Calculated properties

spinel nickel germanate, -1.5% uniaxial strain along [110]; PBEsol+U; largest on-site spin moment 1.728 Bohr magnetons; vs measured: unstrained Ni2GeO4 (cubic, Fd-3m): ordered moment = 2.2 μB (for Ni, 4.2 K)
Lu3Fe4Ge4 (Immm); GGA-PBE; largest on-site spin moment 1.950 Bohr magnetons
Mg₂Mn₂S₃Te (No. 160); PBEsol+SOC; largest on-site spin moment 4.323 Bohr magnetons; largest orbital moment magnitude on any atom 0.009 Bohr magnetons
KMnVF6 (P312), -2% biaxial strain in the (0001) plane; LDA+U; largest on-site spin moment 4.654 Bohr magnetons